First-principles data

Compound & Symmetry & System & Functional & Remark & Result \\
\hline
monoclinic Ni$_7$Ga$_3$ & C2/m & (001) slab & r²SCAN & - & specific surface energy 2.1 J m-2 \\
Ba6Mo3TeO18 & R3 & - & HSE06 & - & calculated bandgap 4.4 eV \\
monoclinic Bi$_2$In$_3$GaSe$_9$ & P2$_1$/m & without spin polarization & r2SCAN+rVV10 & - & V/N 27 Å³ per atom \\
Gd3Ni6In2 & Im-3m & - & r²SCAN & - & formation enthalpy -0.3 eV atom⁻¹ \\
orthorhombic Ca$_3$YTe$_4$ & Cmmm & - & r2SCAN+rVV10 & - & total magnetic moment per atom 0.0 μ_B/atom \\
monoclinic Ca$_4$AsCl$_5$ & C2/m & - & r²SCAN & - & V/N 28 Å³ per atom \\
Nd2Pd21As6 & Fm-3m & - & r²SCAN & 4f moments left out & total magnetic moment per atom 0.0 μ_B/atom \\
gugiaite (Ca$_2$BeSi$_2$O$_7$) & - & - & HSE06 & - & calculated bandgap 6.9 eV \\
double perovskite neodymium magnesium titanate & - & $\mathrm{Cu_{i}}$ defect & r²SCAN & 4f moments left out & change in total magnetic moment of the cell on adding one Cu atom 1 μB \\
La2AlGe2 & Immm & - & r²SCAN & - & total magnetic moment per atom 0.1 μ_B/atom \\
monoclinic Sr$_6$Ca$_2$Co$_5$Fe$_3$O$_{24}$ & P2 & - & r²SCAN & - & ρ 5.51 g/cc; E$_{hull}$ (compound itself excluded from the hull) 57 meV/atom; cohesive energy per atom 5.09 eV atom⁻¹; total density of states (TDOS) at E$_F$ 0.13 per eV per atom \\
cubic In$_8$SbAs$_7$ & F-43m & - & HSE06 & - & bandgap calculated with spin–orbit coupling (SOC) 0.00 eV \\